DFT results

| Crystal | Space group | System | Functional | Remark | Result |
|---|---|---|---|---|---|
| bare La₂O₃(0001) in its hexagonal polymorph | - | ordered monolayer of the alcohol C4H10O (R-OH → RO* + H*, R = butyl, H* on a surface anion), 4.99 molecules/nm², 2 per cell | BEEF-vdW on rev-vdW-DF2 geometries | not checked against measurements; includes a rearrangement of the surface | reaction energy per molecule (from the uncoated surface and the gas, negative if favourable) -0.98 eV |
| Al₃Sc | #221 | randomly distributed B interstitials, concentration of 5.8 per 100 host sites | PBEsol | - | shortest distance from B to the nearest B 2.99 Å; shortest distance from B to the nearest Sc 2.18 Å; shortest distance from B to the nearest Al 2.05 Å; shortest distance from Sc to the nearest Sc 3.74 Å; shortest distance from Sc to the nearest Al 2.76 Å; shortest distance from Al to the nearest Al 2.80 Å |
| MgCl₂-on-GaS bilayer (parallel, AbbA BcA → AbbA CaB sliding) | - | atomic planes listed from the bottom, A/B/C for anions, layers strained to share one in-plane unit cell | optB86b-vdW | not checked against measurements | lattice constant 3.603 Å; change in the electrostatic potential step (vacuum above minus below) -2.0 mV; switchable 2D polarization (half the magnitude of the change in the vertical dipole per area) 0.009 pC/m; peak interlayer shear stress (out of AbbA CaB stacking) 239 MPa |
| SiH3N(CH3)2 adsorbed on Si-terminated Mo3Si(110) precovered with 3.7 PF3 per nm² | - | 1.35 nm² cell | optB88-vdW//rev-vdW-DF2 | the same calculation in rev-vdW-DF2 missed its lab check on clean surfaces; the layer rearranges into a higher form than its reference, and a lower one may exist | adsorption energy (negative if bound) -1.33 eV; change in adsorption energy from the clean surface (positive if weaker) 0.77 eV |
| amorphous ternary oxide containing indium and zinc in a mole ratio of 1 to 2 | - | O atom (bonded to 4 Zn; 2.81 Å from the defect) at an O vacancy (charge +2; the missing O was bonded to 2 In and 2 Zn; nearest metals Zn at 2.3 Å, Zn at 2.3 Å, In at 2.7 Å, In at 3.0 Å and Zn at 3.0 Å) | HSE06 on r2SCAN geometries | such values missed their lab check; a learned potential made the glass | quadrupole coupling C_Q of ¹⁷O 3.09 MHz |
| RuF2 adsorbed on Al/Ru-terminated RuAl(110) | - | - | rev-vdW-DF2 | - | shortest bond from adsorbate Ru to surface Ru 2.38 Å; shortest bond from adsorbate Ru to surface Al 2.82 Å; shortest bond from adsorbate F to surface Al 1.86 Å; Ru-F bond length within the adsorbate 2.04 Å |
| Ti₂N | #136 | interstitial I atom, most stable site, I next to 8 Ti and 3 N, host Ti/N displaced off the lattice sites, I taken from I2 gas | r2SCAN+rVV10 on rescaled r2SCAN geometries | not checked against measurements; the lowest interstitial has a host atom off its site, which may take a high barrier to reach; in the undisturbed crystal it would dissolve less, bind to vacancies more strongly and perhaps move faster; the small cell strains the interstitial, raising its energy | solution energy (without zero-point energy) 6.58 eV; solution energy (with zero-point energy from r2SCAN) 6.61 eV |
| N diffusion along the bcc Ta Σ3[1-10](111) STGB | - | - | r2SCAN | this method missed its lab check | segregation energy from its most stable site in bulk Ta (negative if bound) -0.66 eV |
| OH-terminated amorphous InGaZnO₄ (6.9 OH nm⁻²) | - | C atom (in C8H20N2OTa; bonded to 2 H, N and C; one of 2 alike) of the adsorbed product of the step O-Ta(NtBu)(NEt2)2* + H2O → O-Ta(NtBu)(NEt2)(OH)* + HNEt2 (earlier: Ta(NtBu)(NEt2)3 binds at O-H and loses NEt2 as HNEt2), θ = 0.86 nm⁻² | r2SCAN on r2SCAN+rVV10 geometries | one small patch, and a learned potential made the glass; the surface is metastable, as it has a lower form; the product may have lower forms | Bader charge of C (ground state) 0.41 e; Bader charge of C (with the core hole, counting its charge) -0.73 e; adsorbate's gain of Bader electrons with the core hole (which overstates the charge transfer) 0.13 |
| bare rutile TiO₂(110) | - | ordered monolayer of the amine C18H39N (R-NH2 → RNH2*, R = octadecyl), 3.49 molecules/nm², 2 per cell | optB88-vdW on rev-vdW-DF2 geometries | this kind of calculation missed its lab check; sensitive to the slab's thickness; such changes were mostly too negative | change in work function on coating (the step in the vacuum level, with no band bending) -2.14 eV |
| N(SiH3)3 on a clean Pd(111) surface | - | coverage 0.95 per nm², reacted: split into Si3NH6 (on Pd) and 3 × H (on Pd), 3 Si-H bonds opened | rev-vdW-DF2 | the same calculation in r2SCAN+rVV10 missed its lab check | reactive adsorption energy from the gas (negative if exothermic) -5.49 eV |
| Ga vacancy near the pseudomorphic Al₀.₂₅Ga₀.₇₅N/GaN(0001) interface | - | 6.2 Å inside GaN from its Ga-polar (0001) interface with Al₀.₂₅Ga₀.₇₅N (interface 1), bonded to 4 N | HSE06 | one site in one model | net spin moment (charge state 0) 3 μB; shortest distance across the vacancy, N-N (charge state 0) 3.44 Å; largest Hirshfeld spin of one atom, on N (charge state 0) 0.68 μB |